Computed values

Within B3LYP-D4/C-PCM with 12 explicit outer waters, [Au(C5H7O2)(H2O)3]²⁺ dissolved in water (square planar, singlet, ligand bound by 1 C; ligand, in any protonation state: acetylacetonate) is found to have an average Au–C bond distance to the ligand of 2.089 Å, a mean Au–O(water) bond distance of 2.047 Å, a no. of H-bonds donated to outer H₂O of 5 and a no. of H-bonds accepted from outer H₂O of 1.